First-principles data

With PET-MAD-S 1.6 (machine-learned potential), we obtain for SrAg2SiTe4 [I222] a compression modulus of 32 GPa.